Computed values

tetragonal Ta$_2$Si (space group #140), isolated [100] nanowire with a diameter of 0.63 nm, made, 12 atoms per repeat, as Ta8Si4 by r2SCAN meta-GGA (remark: magnetic here, unlike the bulk, perhaps spuriously) → mean bond-length relaxation (d$_{relaxed}$ − d$_{ideal}$)/d$_{ideal}$ from the ideal cut -3.5 %, maximum internuclear distance across the wire 5.2 Å
hexagonal NbSi$_2$ (space group #180), isolated [2$\bar{1}$$\bar{1}$0] nanowire with a diameter of 1.08 nm, made, 30 atoms per repeat, as Nb10Si20 by r2SCAN meta-GGA (remark: partly reconstructed from the ideal cut; magnetic here, unlike the bulk, perhaps spuriously) → mean bond-length relaxation (d$_{relaxed}$ − d$_{ideal}$)/d$_{ideal}$ from the ideal cut -1.4 %, maximum internuclear distance across the wire 10.4 Å
Nb3Al (space group Pm-3n), free-standing 0.63 nm diameter [111] nanowire, 16 atoms per repeat, as Al4Nb12 by r2SCAN meta-GGA (remark: partly reconstructed from the ideal cut; magnetic here, unlike the bulk, perhaps spuriously) → mean bond-length relaxation (d$_{relaxed}$ − d$_{ideal}$)/d$_{ideal}$ from the ideal cut -5.0 %, maximum internuclear distance across the wire 5.2 Å